Simulation summary

B₂Ni₁₃Sc₃ (space group No. 191) by DFT (PBE) → enthalpy of formation -0.40 eV per atom
TlAl7 (space group R-3m) by PET-OMAD-S (machine-learned potential) → enthalpy of formation 0.12 eV per atom
GeHfO₄ (space group No. 65) by DFT (PBEsol) (remark: doubtful: it includes the strain energy of another functional's geometry) → enthalpy of formation -2.56 eV per atom
PPbSr (space group No. 187) by MACE-MPA-0 (machine-learned potential) → enthalpy of formation -0.42 eV per atom
B₂LaS₆Sc (space group No. 148) by r2SCAN meta-GGA → enthalpy of formation -1.36 eV per atom
Co₂NiSi₆ (space group No. 164) by r2SCAN meta-GGA (remark: doubtful: it includes the strain energy of another functional's geometry) → enthalpy of formation -0.43 eV per atom
HfO₉Pb₃Zr₂ (space group No. 65) by MACE-MPA-0 (machine-learned potential) → enthalpy of formation -2.59 eV per atom
AgCuSn2 (space group P4mm) by DFT-LDA → enthalpy of formation 0.13 eV per atom
CaP₂Ru₂ (space group No. 139) by DFT (PBE) (remark: doubtful: it includes the strain energy of another functional's geometry) → enthalpy of formation -0.92 eV per atom
CdTiO3 (space group Pnma) by DFT (PBEsol) → enthalpy of formation -2.30 eV per atom; vs experiment: CdTiO3 (phase not stated): formation enthalpy -1231.8 kJ/mol, or -2.5535 eV/atom (298 K)
Co2AlSi2 (space group P-3m1) by PW91 → enthalpy of formation -0.54 eV per atom
CO₈Si₃ (space group No. 156) by AM05 → enthalpy of formation -2.12 eV per atom
HfZrC2O8 (space group I-4m2) by DFT (PBE) (remark: doubtful: it includes the strain energy of another functional's geometry) → enthalpy of formation -2.30 eV per atom
PTa (space group No. 187) by BLYP → enthalpy of formation -0.79 eV per atom
BiHgO₂ (space group No. 166) by r2SCAN meta-GGA (remark: doubtful: it includes the strain energy of another functional's geometry) → enthalpy of formation -0.64 eV per atom
ClCuINa (space group No. 123) by PET-MAD-S 1.6 (machine-learned potential) → enthalpy of formation -1.02 eV per atom
CuNi₅Se₆ (space group No. 148) by RPBE (remark: doubtful: it includes the strain energy of another functional's geometry) → enthalpy of formation -0.12 eV per atom
Ca₄O₉V₂ (space group No. 176) by PBE+U → enthalpy of formation -3.02 eV per atom
O₅TiW (space group No. 107) by PW91 → enthalpy of formation -2.48 eV per atom
Pb₂SSe (space group No. 99) by r2SCAN+rVV10 (remark: doubtful: it includes the strain energy of another functional's geometry) → enthalpy of formation -0.71 eV per atom
PtPd2NiSi4 (space group Pm) by revTPSS (remark: doubtful: it includes the strain energy of another functional's geometry) → enthalpy of formation -0.61 eV per atom
PbS₄SnTa₂ (space group No. 187) by PET-MAD-S 1.6 (machine-learned potential) → enthalpy of formation -1.00 eV per atom
CoNi₃Si₈ (space group No. 123) by r2SCAN meta-GGA → enthalpy of formation -0.40 eV per atom
GeSi (space group No. 25) by SevenNet-l3i5 (machine-learned potential) → enthalpy of formation 0.01 eV per atom
LaNaSi₄ (space group No. 47) by DFT (PBEsol) → enthalpy of formation -0.26 eV per atom
orthorhombic B₂Ru by DFT (PBE) → enthalpy of formation -0.29 eV per atom
Ba₂CrSi₃ (space group No. 62) by DFT (PBE) → enthalpy of formation -0.24 eV per atom
C₅Si₄Zr (space group No. 160) by DFT (PBEsol) → enthalpy of formation -0.12 eV per atom
N₄NbO₄Ta₃ (space group No. 8) by DFT-LDA (remark: doubtful: it includes the strain energy of another functional's geometry) → enthalpy of formation -2.19 eV per atom
AlAs₆In₅ (space group No. 8) by r2SCAN meta-GGA → enthalpy of formation -0.42 eV per atom
Cu2GaAlSe4 (space group I-4) by DFT (PBEsol) → enthalpy of formation -0.53 eV per atom
N₂TaW (space group No. 44) by SCAN (remark: doubtful: it includes the strain energy of another functional's geometry) → enthalpy of formation -0.72 eV per atom